At the DFT (PBEsol) level, strontium zinc bismuth oxide (Sr₃ZnBi₂O₉) (P3̄m1) (remark: without LO-TO splitting) shows a top zone-centre optical mode of 678 1/cm.

At the MACE-MPA-0 (machine-learned potential) level, rubidium aluminum hafnium oxide (RbAlHf₂O₆) (P4/mmm) shows a lowest Γ-point phonon frequency excluding acoustic modes (imaginary reported as negative) of 71.75 1/cm.